Simulation summary

Formula & Symmetry & System & Theory & Remark & Result \\
\hline
Sc$_2$Co$_3$Ir$_3$B$_4$ (scandium cobalt iridium boride) & Cmmm & - & HSE06 hybrid DFT & doubtful: it relaxed to a cell whose proportions differ from the given one's by over 8% & formation energy per atom -0.54 eV atom⁻¹ \\
La$_4$Cu$_3$Ge (lanthanum copper germanide) & Pmm2 & +2.4% (001) biaxial strain, out-of-plane dimension fixed & HISS & - & DOS within ~0.2 eV of E$_F$ 0.895 states/eV per atom \\
Ag-Mg-Ga compound AgMg$_2$Ga & R3m & - & optB88-vdW & - & mean carrier speed at the Fermi energy 8.699 10⁵ m/s \\
NaIrF$_6$ (sodium iridium fluoride) & R$\bar{3}$m & - & SevenNet-0 (machine-learned potential) & - & formation energy per atom -1.81 eV atom⁻¹ \\
LaYAl2 & P4/mmm & - & WC & doubtful & mean carrier speed at the Fermi energy 4.402 10⁵ m/s \\
CaPd$_2$PSi & I4mm & - & GGA-PBEsol & - & formation energy per atom -0.92 eV atom⁻¹ \\
Ti2PdNi3Al2 & P-4m2 & +3% shear strain between [001] and [100] & PET-OMat-S (machine-learned potential) & - & frequency of the lowest Γ-point optical mode (negative values denote imaginary frequencies) 66.69 1/cm \\
Nb-Cu-Ag compound Nb$_6$CuAg$_3$ & Amm2 & - & GGA-PBEsol & doubtful: it relaxed to a cell whose proportions differ from the given one's by over 8% & volume per atom 16.8 Å3/atom \\
MgHg$_2$SSe$_2$ & Cmc2$_1$ & - & GGA-PBEsol & - & frequency of the lowest Γ-point optical mode (negative values denote imaginary frequencies) 23.63 1/cm; average κ$_L$ at 300 K 0.852 W/m-K; isotropic average of the lattice thermal conductivity tensor at 300 K in the absence of isotopic disorder 0.856 W/m-K \\
Ta-Pt-Cu compound TaPt$_2$Cu & Pmmm & - & GGA-PBEsol & - & K$_0$ 255 GPa \\
Al$_2$B$_3$N$_4$P & Imm2 & - & r2SCAN meta-GGA & - & volume per atom 8.8 Å3/atom \\
SnGe$_5$Se$_5$Te & P3m1 & - & GGA-PBEsol & - & frequency of the lowest Γ-point optical mode (negative values denote imaginary frequencies) 36.55 1/cm \\